First-principles data

PET-MAD (a learned potential) gives a Σ11(332) grain boundary in Rh a boundary energy γ of 1.08 J/m2 and an excess volume Vex of 0.223 Å.

PET-MAD (a learned potential) predicts that the Sb atom jumping along Si(0)–Si(III)–O in Si(110)/SiO2 interface model A (entry 43, Si–Si = 2.37 Å, Si–O–Si = 145°) at strain ε = -7.0% has an E_final − E_initial for the jump of -0.406 eV and a migration energy of 0 eV.

a tunnelling model on HSE06+SOC predicts that sample 1 of the contact of amorphous Pt0.50Si0.50 on silicon with Si replaced by Sb at plane 1, site 1 (4 Si neighbours) has a decimal logarithm of the specific contact resistivity in ohm cm² of -8.87.

PET-OMATPES (a learned potential) gives the Co Σ11(113) grain boundary with H at interstitial site 1 a ΔE_seg per defect of -0.144 eV, a boundary energy γ of 0.356 J/m2 and an excess volume Vex of 0.176 Å.

r2SCAN (VASP) gives O2 on Re(0001), with oxygen at 3/4 ML a barrier to O2 dissociation of 0.16 eV, a dissociative adsorption energy of O2 of -6.77 eV and a work function of the surface before the arrival of O2 of 6.24 eV.

PET-MAD (a learned potential, unrelaxed) predicts that S for Ge in plane 1 (site 3, with 3 Ti, 1 Ge and 2 Si as neighbours) at a contact of amorphous Ti0.62(Si,Ge)0.38 on Si0.5Ge0.5, sample 3 has a segregation energy ΔE_seg vs. bulk of -1.50 eV.

HSE06 (VASP, free layers: 2, layers: 4) gives O/Cu(111) at +6% strain an adsorption energy E_ads of O at 1/4 monolayer of -1.78 eV, a differential O adsorption energy from 1/4 to 1/2 ML of 0.0788 eV, a ΔE_ads(O, 1/2 → 1 ML) of 1.24 eV and a Δφ(θ = 1/4 ML) of 0.92 eV.

PET-MAD (a learned potential, grain ang: 18, relaxed ang: 13) gives a Σ11(113) grain boundary in Cu with C in hole 1, in a 2-fold cell a ΔE_seg per defect of -0.675 eV, a boundary energy γ of -0.161 J/m2 and an excess volume Vex of 0.256 Å.

PET-MAD (a learned potential) gives a (11-21) grain boundary in Ru with O in hole 3 a ΔE_seg per defect of -0.595 eV, a boundary energy γ of 0.227 J/m2 and an excess volume Vex of 0.403 Å.

r2SCAN meta-GGA predicts that a (20-21) GB in ruthenium decorated with O in void 1, H in void 3 and Cl in place of the loosely packed Ru atom has a ΔE_seg per defect of -1.37 eV, an excess volume Vex of 1.18 Å and an area-specific resistance (ASR) of 1.099 fΩ m².

r2SCAN (CP2K, on a learned potential's structure) predicts that a (10-14) grain boundary in Ru with S for its roomy atom and S for its tight atom has an area-specific resistance (ASR) of 0.7831 fΩ m².

PET-MAD (a learned potential) predicts that Ga diffusion via the O-Y-O path around site 1 in SiO2/Si(110) interface model C at a strain of +4.0% (Y on a Si⁴⁺ site, Si-O-Si bond angles of 123° and 144°) has an E_final − E_initial for the jump of 0.0679 eV and a migration energy of 0.0679 eV.

a tunnelling model on r2SCAN (VASP, relaxed) predicts that Ga for Si in plane 3 (site 1, with 4 Si as neighbours) at a contact of amorphous Ti0.50Si0.50 on Si, sample 17 has a decimal logarithm of the specific contact resistivity in ohm cm² of -9.28.

r2SCAN meta-GGA gives the Ir Σ5(210) grain boundary with substitutional P at the tight site a ΔE_seg per defect of -1.90 eV, a boundary energy γ of -0.215 J/m2, an excess volume Vex of 1.07 Å and an area-specific resistance (ASR) of 1.002 fΩ m².

r2SCAN (our DFT code, on a learned potential's structure, mesh ang: 32) gives a Σ11(332) grain boundary in W with O in hole 3 a ΔE_seg per defect of -3.12 eV and a boundary energy γ of 0.449 J/m2.

HSE06 (our DFT code, unrelaxed) gives P for Si in plane 2 (site 4, with 1 Ni, 2 Ge and 2 Si as neighbours) at a contact of amorphous Ni0.50(Si,Ge)0.50 on Si0.5Ge0.5, sample 4 a segregation energy ΔE_seg vs. bulk of -0.946 eV and an electron injection barrier shift of -0.325 eV.

PET-MAD (a learned potential, unrelaxed) gives sample 1 of the contact of amorphous Ti0.33Si0.67 on silicon with Si replaced by P at plane 2, site 1 (4 Si neighbours) a segregation energy ΔE_seg vs. bulk of -0.233 eV.

PET-MAD (a learned potential, unrelaxed) predicts that the Sb dopant occupying Si site 3 in the film of an a-Ti0.50(Si,Ge)0.50-on-Si0.5Ge0.5 contact (coordination 6 Ti + 1 Ge + 1 Si, sample 9) has a segregation energy ΔE_seg vs. bulk of -0.673 eV.

BEEF-vdW (VASP, free layers: 2, layers: 4) gives an O adlayer on a monolayer Os film on Ru(0001) under an imposed strain of +1.2% an adsorption energy E_ads of O at 1/4 monolayer of -2.61 eV, a differential O adsorption energy from 1/4 to 1/2 ML of -2.08 eV, a Δφ(θ = 1/4 ML) of 0.05 eV and a perpendicular O vibrational frequency at 1/4 ML of 493 cm^-1.

OrbMol (a learned potential, on PBE0 structures) predicts that the H2FSi-OH molecule has a silicon–oxygen bond energy of 5.659 eV and a reaction energy with an F atom of -0.947 eV.

PET-MAD (a learned potential) gives Ga diffusion via the O-Sc-O path around site 7 in SiO2/Si(110) interface model C (Sc on a Si⁴⁺ site, Si-O-Si bond angles of 132° and 155°) an E_final − E_initial for the jump of 0.951 eV and a migration energy of 0.953 eV.

PET-MAD (a learned potential, unrelaxed) gives the Se-on-Si defect in atomic layer 1 (site 1, next to 4 Si atoms) of the Si/amorphous Ti0.50Si0.50 junction, wide sample 4 a segregation energy ΔE_seg vs. bulk of -0.951 eV.

PET-MAD (a learned potential) gives germanium diffusion via Si¹⁺–Si¹⁺–O in model D of the Si(110)/SiO2 interface (entry 51: Si–Si bond length 2.46 Å, Si–O–Si bond angle 149°) an E_final − E_initial for the jump of -0.283 eV and a migration energy of 0.759 eV.

PET-MAD (a learned potential) predicts that a Σ13(510) GB in W containing an interstitial P impurity in cavity 1 has a ΔE_seg per defect of -3.39 eV and an excess volume Vex of 0.516 Å.

r2SCAN (VASP) predicts that atomic oxygen on the W(110) surface following a 100 L O2 exposure at 350 K has an adsorption energy of the last-adsorbed oxygen atoms of -3.91 eV and an average O adsorption energy of -4.10 eV.

PET-MAD (a learned potential) predicts that O2 on a monolayer of W on Re(0001), with oxygen at 3/4 ML has a barrier to O2 dissociation of 0.00 eV and a dissociative adsorption energy of O2 of -9.95 eV.

PET-MAD (a learned potential) predicts that the Σ13(510) boundary of Mo with O segregated to both interstitial position 1 and the compact substitutional site has a ΔE_seg per defect of -2.16 eV and an excess volume Vex of 0.743 Å.

HSE06+SOC gives sample 2 of the contact of amorphous Co0.50Si0.50 on silicon with Si replaced by As at plane 3, site 1 (4 Si neighbours) a segregation energy ΔE_seg vs. bulk of -0.962 eV and an electron injection barrier shift of -0.750 eV.

a tunnelling model on r2SCAN (our DFT code, unrelaxed, k points: 4) gives sample 1 of the contact of amorphous Co0.50Si0.50 on silicon with Si replaced by P at plane 5, site 1 (4 Si neighbours) a decimal logarithm of the specific contact resistivity in ohm cm² of -9.47.

a tunnelling model on r2SCAN (VASP, relaxed) gives sample 1 of the contact of amorphous Zr0.50Si0.50 on silicon with Si replaced by Ga at plane 4, site 1 (4 Si neighbours) a decimal logarithm of the specific contact resistivity in ohm cm² of -9.40.

r2SCAN (VASP, relaxed, spin orbit: False) gives the indium interstitial at site 1 (4 Ti and 6 Si neighbours) in an amorphous Ti0.50Si0.50 contact layer on silicon (sample 3) a segregation energy ΔE_seg vs. bulk of 0.255 eV, an electron injection barrier shift of 0.018 eV and a ΔV on dopant incorporation of 11.9 Å3.

the mean of r2SCAN and BEEF-vdW predicts that O/Fe(110) at -3% strain has an adsorption energy E_ads of O at 1/4 monolayer of -3.34 eV, a differential O adsorption energy from 1/4 to 1/2 ML of -1.96 eV, a ΔE_ads(O, 1/2 → 1 ML) of -1.12 eV, a Δφ(θ = 1/4 ML) of 0.27 eV, a perpendicular O vibrational frequency at 1/4 ML of 474 cm^-1 and a ΔE for exchanging the top two layers in the presence of oxygen of 0.00 eV per atom.